Computed values

## the reaction Ru(chd)(CO)3* → Ru(CO)3* + chd* on Ru(10-15), chd: 1,3-cyclohexadiene
RPBE//rev-vdW-DF2 results
remark: it probably has a faster way to split; DFT didn't follow the whole path
intrinsic activation energy of the surface step, from the adsorbed reactant: 0.82 eV
ETS relative to the gas-phase reactant: -0.53 eV

## WSi2 (space group I4/mmm), C11b structure, in shear on (011) along [100], other stresses relaxed
PBEsol results
remark: past the first instability in r2SCAN
true shear stress τ at γ = 17.5%: 27.8 GPa
true shear stress τ at γ = 19.2%: 27.5 GPa
true shear stress τ at γ = 21%: 25.8 GPa

## reaction Rh(EtCp)(chd)(g) + 9/4 (CH3)3CNH2(g) → Rh(s) + 79/8 C2H4(g) + 9/4 HCN(g), chd: 1,3-cyclohexadiene
RPBE//rev-vdW-DF2 results
remark: this method missed its lab check, putting depositions too far uphill
ΔE_rxn (electronic): 8.22 eV
free energy change of the reaction at 200 °C, 1 bar of each gas: 0.17 eV
free energy change of the reaction at 300 °C, 1 bar of each gas: -1.32 eV
free energy change of the reaction at 400 °C, 1 bar of each gas: -2.78 eV

## NH₂/NH-terminated β-Si₃N₄(0001) (6.0 NH₂ nm⁻², 6.0 NH nm⁻²), reaction N-SiCl3* + N2H4 → N-SiCl2(NHNH2)* + HCl (co-reactant's ligand exchange; following N-H* + SiCl4 → N-SiCl3* + HCl; the grafted Si is bonded to one NH of the surface), 1.50 nm² cell
ωB97M-V//r²SCAN+rVV10 results
remark: not checked against measurements
reactant adsorption energy (negative if bound): -0.60 eV
E(separated products, best site found) − E(separated reactants): 0.11 eV

## neutral aqueous hydrolysis of In(OH)₂(H₂O)–OIn(OH)₂(H₂O) (a cluster mimicking In₂O₃) at the In–O bond, 3 further explicit waters, in pure water, hydrolysis
PBE0-D3(BJ)/SMD//B3LYP-D4 results
remark: this method missed its lab check; includes the metal's uptake of water; the metal may hold too few waters; forms with a further bridge, which can be much lower, were left out
Gibbs free energy of the reactant complex relative to the separated reactants at 25 °C: -34.3 kJ/mol
relative Gibbs free energy of the In–O cleavage TS at 25 °C (separated reactants = 0): 0.0 kJ/mol
ΔG of the product complex vs. separated reactants (25 °C): -6.0 kJ/mol

## CuAl₂ (space group I4/mcm), randomly distributed Cu_Al substitutional defects, 2.9 per 100 lattice sites, or 4% of the Al sites
PBEsol results
shortest Cu–Cu distance: 2.37 Å
closest Cu···Al contact: 2.50 Å
shortest Al–Al distance: 2.68 Å

## amorphous indium gallium zinc oxide with an atomic ratio of In:Ga:Zn = 2:1:1, O atom (bonded to 1 In, 1 Ga and 2 Zn; 3.88 Å from the defect) at interstitial H (charge +1; as a hydroxyl; nearest metals Zn at 2.2 Å, Ga at 2.4 Å, Zn at 2.4 Å, In at 2.6 Å and In at 2.8 Å)
HSE06 on r²SCAN geometries results
remark: such values missed their lab check; a learned potential made the glass; the sign means little, as η is near 1
oxygen-17 quadrupolar coupling C_Q: -2.64 MHz

## TaSi₂ (space group P6₂22), Fᵢ defect, most stable site, F taken from HF with release of H2
r²SCAN+rVV10 on rescaled r²SCAN geometries results
remark: not checked against measurements
heat of solution without zero-point correction: 3.67 eV
solution energy with zero-point vibrational energy (ZPVE) evaluated at the r2SCAN level: 3.63 eV

## AlN(0001) with θ(NH₂) = 0.75 and θ(NH₃) = 0.25 per top-layer Al atom, bis(cyclopentadienyl)dihydridomolybdenum adsorbed, 1.00 nm² cell
ωB97M-V//r²SCAN+rVV10 results
remark: not checked against measurements; the polar slab has an unscreened field
adsorption energy for molecular (undissociated) adsorption, negative if favorable: -0.82 eV

## adsorbed SiBr₃ on Si-terminated NbSi₂(101̄2)
rev-vdW-DF2 results
remark: this method missed its lab check; some starts fell apart, so it may be short-lived
E_form (ref. HBr(g), SiH₄(g), H₂(g)): -3.48 eV

## adsorbed CHNH₂ on Si-terminated Mo₃Si(110)
rev-vdW-DF2 results
shortest interfacial C–Si bond, adsorbate C to surface Si: 1.89 Å
shortest interfacial C–Mo bond, adsorbate C to surface Mo: 2.22 Å
shortest interfacial N–Mo bond, adsorbate N to surface Mo: 2.26 Å
d_C–H of the adsorbed species: 1.10 Å
d_C–N of the adsorbed species: 1.49 Å
d_N–H of the adsorbed species: 1.03 Å

## aqueous acidic Si–N hydrolysis in a silicon nitride cluster model (ring Si(NH₂)₂NH(SiH₂NH), site Si(NH₂)₂-NH, acid H₃O⁺), 3 further explicit waters, etchant at 1 mol/L, associative path
ωB97M-V/SMD//B3LYP-D4 results
remark: this method missed its lab check
electronic energy of the pre-reaction complex with respect to the separated reactants: -78.9 kJ/mol
electronic energy of TS1 (Si–O bond formation) relative to the isolated reactants: -73.6 kJ/mol
electronic energy of formation of the first intermediate (adduct) from the isolated reactants: -90.8 kJ/mol
electronic energy ΔE of the second TS (transfer of H) measured from the separated reactants: -86.4 kJ/mol
relative electronic energy of the second intermediate (adduct, separated reactants set to zero): -87.8 kJ/mol
third transition-state electronic energy for 2 hydrogen transfers, referenced to infinitely separated reactants: -83.9 kJ/mol

## the Cu vacancy on Al-terminated D513 Cu2Al3(0001), top atoms shifted to the lowest form found in the cut's own cell
RPBE results
remark: not checked against measurements; its lowest form is Al vacancy plus Al on Cu's site; this form of the face wouldn't be stable in equilibrium
E_f^eff at 300 °C (relative to stoichiometric bulk): 0.54 eV

## gaseous Si2H4, name: disilene
PBE0-D3(BJ)//ωB97X-D3(BJ) results
remark: not checked against measurements
VDE (anion): 1.74 eV

## GaN(0001) with 75% of the surface Ga atoms terminated by OH and 25% by H₂O, after replacement of 5.7 OH/nm² with Cl, reaction OH(surface) + HCl(g) → Cl(surface) + H2O(g), 1.05 nm² cell
HSE06//r²SCAN+rVV10 results
remark: not checked against measurements; a rebuilt layer, which a real surface needn't reach; the polar slab has an unscreened field; the starting surface has a lower form
average reaction energy from zero to this coverage: -0.47 eV
average reaction energy from 2.9 per nm² to this coverage: -0.41 eV

## clean TiN (100) facet, reaction HfCpCl3 → Hf(C5H5)Cl2* + Cl* (HfCpCl3 = trichloro(cyclopentadienyl)hafnium), 1.16 nm² cell, gas at 10 Pa
transition-state theory on rev-vdW-DF2//r²SCAN+rVV10 results
remark: this method missed its lab check on sticking probabilities; the product can fall back, so it assumes a further step that takes 1 s
log10(r_net / s⁻¹) per site at 150 °C, competing reactions neglected: -1.0
log10(r_net / s⁻¹) per site at 250 °C, competing reactions neglected: -0.6
log10(r_net / s⁻¹) per site at 350 °C, competing reactions neglected: -0.4
log10(r_net / s⁻¹) per site at 450 °C, competing reactions neglected: -0.8

## the 180° domain wall on (010) in polar orthorhombic (Pca21) Hf0.964La0.018Ta0.018O2, with the tetragonal pattern reversed and the polar layers in register, which is locally Pbca, one random arrangement of 168 sites
PBEsol on r²SCAN+rVV10 geometries results
remark: not checked against measurements
domain wall formation energy per unit area: -23 mJ/m²

## transition state of the gas-phase protolysis MoH2Cp2 + HI → MoHCp2I + H2, singlet path
ωB97X-D3(BJ) results
magnitude of the imaginary vibrational frequency: 603 1/cm
Mo–H distance for the extra bond between the two reactants: 2.45 Å
Mayer bond order for the additional inter-reactant Mo-H bond: 0.17
net charge of the first reactant fragment from Hirshfeld population analysis: 0.57 e

## isolated slab with 6 metal-atom layers built from bulk P42/nmc HfO₂ in the (101) orientation, indexed on a 3.6 × 3.6 × 5.2 Å cell, bare, doped with 2 N for O and 1 O vacancy per 45 Å² cell, dopants in the outermost cation layer
r²SCAN on r²SCAN+rVV10 geometries results
remark: not checked against measurements; the doped film is only metastable
solution energy with NH₃ consumed and H₂O released: 2.592 eV per N
vacuum-level offset of the doped film minus that of the undoped film (dopant-side face relative to the opposite face): 0.30 eV

## neutral Cu atom interacting with a neutral Kr atom in vacuum, lowest electronic state found, relative to the separate atoms
scalar-relativistic CCSD(T) results
remark: not checked against measurements
interaction energy ΔE_int at 1.4 Å: 18.38 eV
interaction energy ΔE_int at 1.5 Å: 11.79 eV
interaction energy ΔE_int at 1.6 Å: 7.524 eV
interaction energy ΔE_int at 1.8 Å: 3.051 eV
interaction energy ΔE_int at 2 Å: 1.271 eV
interaction energy ΔE_int at 2.2 Å: 0.575 eV

## SiH3F adsorbed on Si-terminated tetragonal MoSi2(112)
RPBE//rev-vdW-DF2 results
remark: the same calculation in rev-vdW-DF2 missed its lab check
Ead (negative = bound): 0.09 eV
E_form (ref. HF(g), SiH₄(g), H₂(g)): -0.89 eV

## amorphous In-Ga-Zn oxide (In:Ga:Zn = 1:1:2), O atom (bonded to 1 In, 1 Ga and 1 Zn; 3.76 Å from the defect) at interstitial H (charge -1; as a hydroxyl; nearest metals Zn at 2.3 Å, Zn at 2.4 Å, In at 2.5 Å, Zn at 2.8 Å and Zn at 3.1 Å)
r²SCAN results
remark: not checked against measurements; a learned potential made the glass; metals trap two of the electrons, and in HSE06 such forms are almost never as stable as charge +1; without the cell's charged background, about 0.2 eV higher per unit of positive charge; with the core hole its sign may differ
initial-state O 1s core-level shift (CLS) from the mean O binding energy in the defect-free film: -0.62 eV
defect-induced initial-state shift in the O 1s binding energy of the same atom: -0.32 eV

## the gas-phase ligand exchange TaBr5 + AlH3 → TaHBr4 + AlH2Br
ωB97M-V//ωB97X-D3(BJ) results
remark: not checked against measurements
ΔH of reaction at 298 K: -54.0 kJ/mol
Gibbs free energy of reaction at 100 °C and 1 bar: -65.0 kJ/mol
Gibbs free energy of reaction at 200 °C and 1 bar: -68.1 kJ/mol
Gibbs free energy of reaction at 300 °C and 1 bar: -71.1 kJ/mol
Gibbs free energy of reaction at 400 °C and 1 bar: -74.2 kJ/mol

## bare Mo(110), surface Mo atom (bonded to H and 10 Mo; level with the adsorbate-free surface's top heavy atom; one of 4 alike) beside reacted H2S (split into S (on Mo) and 2 × H (on Mo)), coverage 0.89 per nm²
r²SCAN+rVV10 results
remark: other products may be lower
d(Mo–H): 1.92 Å
smallest bonded Mo–Mo distance: 2.64 Å
longest Mo–Mo bond length: 3.14 Å

## gas-phase reaction In(nacnac) → In + nacnac, nacnac: N,N'-dimethyl-2,4-pentanediiminato
PBE0-D3(BJ) results
remark: not checked against measurements; spin-orbit coupling is treated only roughly
bond strength as the dissociation enthalpy at T = 298 K: 321.7 kJ/mol
ΔrS(298 K, 1 bar): 160 J/(mol K)

## the reactant complex of the gas-phase reaction CH3CH2SH + Si(O)(OSiH3)2 → Si(OH)(OSiH3)2(SCH2CH3), singlet; second reactant: a molecular model of a silanone, which is an Si=O; surface modeled: silica
ωB97M-V//ωB97X-D3(BJ) results
remark: not checked against measurements
ΔH(298 K) relative to separated reactants: -83.9 kJ/mol

## TiO₂ with a rutile-type crystal structure, (110) film at -0.5% biaxial strain, space group Cmmm, the ideal rutile cell's axes a ≤ b
LDA results
remark: not checked against measurements
length of lattice vector a: 4.544 Å
cell parameter along the b axis: 4.544 Å
c lattice parameter: 2.904 Å
cell volume per formula unit: 29.99 Å³
maximum lattice angle deviation from 90°: 0.4 degrees

## gas-phase dissociative ionization e⁻ + CNMe → CN⁺ + CH3 + 2 e⁻, parent molecule: methyl isocyanide
CCSD(T)//ωB97X-D3(BJ) results
thermochemical threshold Eth(0 K): 18.15 eV

## AlMe2Cl adsorbed on bare rutile SnO2(110), coverage 0.78 per nm², reacted: split into AlCH3Cl (on O) and CH3 (on O), 1 Al-C bond opened
RPBE-D3//r²SCAN+rVV10 results
remark: not checked against measurements; electrons probably enter the slab's conduction band, so it's sensitive to the cell and method; depends on the slab's thickness; counts from the monomer, though the vapour can be largely dimers; other products may be lower
reactive adsorption energy from the gas (negative if exothermic): -3.95 eV

## aqueous half-reaction [CuF(H2O)5]⁺ + e⁻ ⇌ [CuF(H2O)3] + 2 H2O
r²SCAN-D4/SMD//B3LYP-D4 with 12 explicit outer waters results
remark: the method's mean absolute error on like measurements is 0.30 V
standard redox potential (vs. SHE): -0.10 V

## neutral Ne atom interacting with a neutral Zr atom in vacuum, lowest electronic state found, head-on collision, by centre-of-mass energy
scalar-relativistic LDA results
remark: not checked against measurements
distance of closest approach r0 at E = 1 eV: 1.913 Å
distance of closest approach r0 at E = 3 eV: 1.690 Å
distance of closest approach r0 at E = 10 eV: 1.431 Å
distance of closest approach r0 at E = 30 eV: 1.182 Å
distance of closest approach r0 at E = 100 eV: 0.899 Å
distance of closest approach r0 at E = 300 eV: 0.679 Å

## (101) surface of α-cristobalite SiO₂ with 4.9 Q³ silanols/nm², band of the Si-O stretch of OH bonded to Si (mixed with the bend of OH bonded to Si; motion of the slab's own bonds; one mode per cell) at the reacting site before the step Hf-O-H* + SiH3(NiPr2) → Hf-O-SiH3* + HNiPr2 (earlier: HfCl4 binds at O-H and loses Cl as HCl, then H2O replaces the grafted group's Cl with OH, releasing HCl (three times)), 1.6 nm² cell
PBEsol results
remark: such values missed their lab check in r2SCAN+rVV10
harmonic frequency ω: 940 1/cm